Simulation summary

InGaZnO4 in the amorphous phase, O atom (neighbours Zn at 1.86 Å (which has 3 O), Ga at 1.87 Å (4 O), Ga at 1.91 Å (4 O); 2.46 Å from the defect) at an O vacancy (charge 0; the missing O was bonded to 2 Ga and 2 Zn; nearest metals Ga at 1.4 Å, Zn at 1.6 Å, Zn at 2.3 Å, Ga at 2.4 Å and Zn at 3.5 Å), 1 eV broadening, energy scale calibrated to ZnO's measured peak
functional: LAK with a full core hole on r2SCAN geometries
remark: not checked against measurements; a learned potential made the glass
peak cross-section of the O K-edge absorption (1st of 4 peaks): 1.19 Mb
peak cross-section of the O K-edge absorption (2nd of 4 peaks): 1.03 Mb
peak cross-section of the O K-edge absorption (3rd of 4 peaks): 0.62 Mb
peak cross-section of the O K-edge absorption (4th of 4 peaks): 0.43 Mb

amorphous phase of In-Ga-Zn-O with 2:2:1 cation stoichiometry, O atom (neighbours Zn at 1.89 Å (which has 4 O), In at 2.05 Å (5 O), In at 2.07 Å (6 O)), defect-free, quenched sample 2, 1 eV broadening, energy scale calibrated to ZnO's measured peak
functional: r2SCAN with a full core hole
remark: not checked against measurements; a learned potential made the glass
peak cross-section of the O K-edge absorption (1st of 5 peaks): 0.58 Mb
peak cross-section of the O K-edge absorption (2nd of 5 peaks): 0.76 Mb
peak cross-section of the O K-edge absorption (3rd of 5 peaks): 0.84 Mb
peak cross-section of the O K-edge absorption (4th of 5 peaks): 0.76 Mb
peak cross-section of the O K-edge absorption (5th of 5 peaks): 0.57 Mb

amorphous phase of In-Ga-Zn-O with 1:3:2 cation stoichiometry, O atom (neighbours Ga at 1.81 Å (which has 3 O), Ga at 1.90 Å (4 O), Zn at 2.09 Å (4 O); 2.7 Å from the defect) at an O vacancy (charge +2; the missing O was bonded to 2 Ga and 1 Zn; nearest metals Ga at 2.3 Å, Zn at 2.7 Å, Ga at 3.2 Å, Ga at 3.4 Å and Zn at 3.5 Å), 1 eV broadening, energy scale calibrated to ZnO's measured peak
functional: LAK with a full core hole on r2SCAN geometries
remark: not checked against measurements; a learned potential made the glass
peak cross-section of the O K-edge absorption (1st of 3 peaks): 0.32 Mb
peak cross-section of the O K-edge absorption (2nd of 3 peaks): 1.10 Mb
peak cross-section of the O K-edge absorption (3rd of 3 peaks): 0.39 Mb

indium gallium oxide (amorphous, 1 In per 1 Ga), mean spectrum of 32 random O atoms, defect-free, 1 eV broadening, energy scale calibrated to ZnO's measured peak
functional: LAK with a full core hole on r2SCAN geometries
remark: not checked against measurements; a learned potential made the glass
peak cross-section of the O K-edge absorption (1st of 2 peaks): 0.89 Mb
peak cross-section of the O K-edge absorption (2nd of 2 peaks): 0.74 Mb

amorphous phase of In-Ga-Zn-O with 1:3:6 cation stoichiometry, O atom (neighbours Ga at 1.88 Å (which has 4 O), Zn at 2.02 Å (4 O), Zn at 2.03 Å (5 O), Zn at 2.05 Å (4 O)), defect-free, quenched sample 2, 1 eV broadening, energy scale calibrated to ZnO's measured peak
functional: r2SCAN with a full core hole
remark: not checked against measurements; a learned potential made the glass
peak cross-section of the O K-edge absorption (1st of 3 peaks): 1.09 Mb
peak cross-section of the O K-edge absorption (2nd of 3 peaks): 1.11 Mb
peak cross-section of the O K-edge absorption (3rd of 3 peaks): 0.56 Mb

indium gallium oxide (amorphous, 3 In per 1 Ga), O atom (neighbours In at 2.06 Å (which has 4 O), In at 2.09 Å (6 O), Ga at 2.18 Å (5 O), In at 2.22 Å (5 O)), defect-free, quenched sample 2, 1 eV broadening, energy scale calibrated to ZnO's measured peak
functional: r2SCAN with a full core hole
remark: not checked against measurements; a learned potential made the glass
peak cross-section of the O K-edge absorption (1st of 3 peaks): 0.98 Mb
peak cross-section of the O K-edge absorption (2nd of 3 peaks): 0.77 Mb
peak cross-section of the O K-edge absorption (3rd of 3 peaks): 0.63 Mb

amorphous In-Ga-Zn oxide (In:Ga:Zn = 2:1:2), O atom (neighbours Ga at 1.87 Å (which has 5 O), Zn at 1.97 Å (4 O), In at 2.23 Å (5 O), In at 2.31 Å (6 O); 2.96 Å from the defect) at an O vacancy (charge 0; the missing O was bonded to 2 In and 2 Zn; nearest metals Zn at 1.6 Å, Zn at 1.7 Å, In at 1.9 Å, In at 2.6 Å and Ga at 3.4 Å), 1 eV broadening, energy scale calibrated to ZnO's measured peak
functional: r2SCAN with a full core hole
remark: not checked against measurements; a learned potential made the glass
peak cross-section of the O K-edge absorption (1st of 2 peaks): 0.96 Mb
peak cross-section of the O K-edge absorption (2nd of 2 peaks): 1.13 Mb

amorphous phase of In-Ga-Zn-O with 5:1:6 cation stoichiometry, O atom (neighbours In at 2.07 Å (which has 5 O), In at 2.16 Å (6 O), In at 2.20 Å (6 O)), defect-free, quenched sample 2, 1 eV broadening, energy scale calibrated to ZnO's measured peak
functional: r2SCAN with a full core hole
remark: not checked against measurements; a learned potential made the glass
peak cross-section of the O K-edge absorption (1st of 4 peaks): 0.88 Mb
peak cross-section of the O K-edge absorption (2nd of 4 peaks): 0.94 Mb
peak cross-section of the O K-edge absorption (3rd of 4 peaks): 0.70 Mb
peak cross-section of the O K-edge absorption (4th of 4 peaks): 0.31 Mb

amorphous In-Ga-Zn oxide (In:Ga:Zn = 3:1:2), O atom (neighbours Zn at 2.07 Å (which has 4 O), In at 2.15 Å (5 O), In at 2.20 Å (5 O), In at 2.25 Å (5 O); 3.34 Å from the defect) at an O vacancy (charge +2; the missing O was bonded to 3 In and 1 Zn; nearest metals Zn at 1.9 Å, In at 1.9 Å, In at 2.6 Å, In at 2.9 Å and In at 3.0 Å), 1 eV broadening, energy scale calibrated to ZnO's measured peak
functional: LAK with a full core hole on r2SCAN geometries
remark: not checked against measurements; a learned potential made the glass
peak cross-section of the O K-edge absorption (1st of 3 peaks): 1.49 Mb
peak cross-section of the O K-edge absorption (2nd of 3 peaks): 0.74 Mb
peak cross-section of the O K-edge absorption (3rd of 3 peaks): 0.39 Mb

amorphous phase of In-Ga-Zn-O with 4:1:1 cation stoichiometry, O atom (neighbours Zn at 1.94 Å (which has 5 O), In at 2.04 Å (6 O), In at 2.05 Å (5 O); 3.16 Å from the defect) at an O vacancy (charge 0; the missing O was bonded to 3 In and 1 Zn; nearest metals In at 1.9 Å, In at 2.0 Å, In at 2.4 Å, Zn at 2.7 Å and Ga at 3.6 Å), 1 eV broadening, energy scale calibrated to ZnO's measured peak
functional: r2SCAN with a full core hole
remark: not checked against measurements; a learned potential made the glass; it may ionize in a larger cell
peak cross-section of the O K-edge absorption (1st of 4 peaks): 0.80 Mb
peak cross-section of the O K-edge absorption (2nd of 4 peaks): 0.75 Mb
peak cross-section of the O K-edge absorption (3rd of 4 peaks): 0.65 Mb
peak cross-section of the O K-edge absorption (4th of 4 peaks): 0.59 Mb

In2O3 in the amorphous phase, O atom (neighbours In at 2.06 Å (which has 5 O), In at 2.15 Å (6 O), In at 2.17 Å (5 O)), defect-free, quenched sample 4, 1 eV broadening, energy scale calibrated to ZnO's measured peak
functional: LAK with a full core hole on r2SCAN geometries
remark: not checked against measurements; a learned potential made the glass
peak cross-section of the O K-edge absorption (1st of 3 peaks): 0.70 Mb
peak cross-section of the O K-edge absorption (2nd of 3 peaks): 0.78 Mb
peak cross-section of the O K-edge absorption (3rd of 3 peaks): 0.47 Mb

amorphous phase of In-Ga-Zn-O with 1:2:1 cation stoichiometry, O atom (neighbours Ga at 1.92 Å (which has 4 O), Zn at 1.99 Å (4 O), Ga at 2.06 Å (3 O), In at 2.39 Å (6 O); 3.6 Å from the defect) at an O vacancy (charge 0; the missing O was bonded to 3 Ga; nearest metals Ga at 1.6 Å, Ga at 1.8 Å, Ga at 2.4 Å, Zn at 2.7 Å and Ga at 3.5 Å), 1 eV broadening, energy scale calibrated to ZnO's measured peak
functional: LAK with a full core hole on r2SCAN geometries
remark: not checked against measurements; a learned potential made the glass
peak cross-section of the O K-edge absorption (1st of 2 peaks): 1.56 Mb
peak cross-section of the O K-edge absorption (2nd of 2 peaks): 0.89 Mb